Computed values

Ca2Zn7 in #166 was studied in r2SCAN meta-GGA, where its cell volume per atom equals 18 Å³ per atom.
AgAuTeS3 in #14 was studied in r²SCANh, where its cell volume per atom equals 26 Å³ per atom.